First-principles data

| crystal | symmetry | case | method | remark | result |
|---|---|---|---|---|---|
| SiHI$_{2}$ adsorbate on Co/Si-terminated CoSi(100) with a preadsorbed Me-amd density of 3.2 nm⁻² | - | 1.56 nm² cell, Me-amd: N,N'-dimethylacetamidinate | optB88-vdW//rev-vdW-DF2 | the same calculation in rev-vdW-DF2 missed its lab check on clean surfaces; the layer has a lower arrangement that the search missed | formation energy E$_{f}$ with respect to gaseous HI, SiH$_{4}$ and H$_{2}$ -2.59 eV |
| an O vacancy with added 2 F near the interface of Al2O3 on Al0.25Ga0.75N(0001) | - | 0.8 Å into the amorphous Al2O3 from interface 1, the Ga face, (0001), of Al0.25Ga0.75N against Al2O3 | HSE06 | one site in one model; not checked against measurements | total detachment energy of 2 F to free atoms at unchanged charge state 0 9.97 eV; binding energy relative to 2 free F atoms (positive if bound), Fermi level at the CBM of Al$_{0.25}$Ga$_{0.75}$N 9.97 eV |
| rocksalt magnesium oxide | - | Mg-site Tc, net spin 2 μB at charge +1 and 1 μB at charge 0 | r2SCAN | this method missed its lab check | (+/0) donor level above the valence band 3.42 eV; donor ionization energy (+/0) 2.27 eV |
| tetragonal ordered AlSb$_{0.5}$As$_{0.5}$ | P$\bar{4}$m2, no. 115 | Al-site Ge, an ordered alloy, with the pure elements as reservoirs | rev-vdW-DF2 with HSE06 band edges | not checked against measurements | midgap formation energy 1.03 eV; q minimizing the formation energy E$_{f}$(q) at E$_{F}$ = E$_{g}$/2 above the VBM 1 e |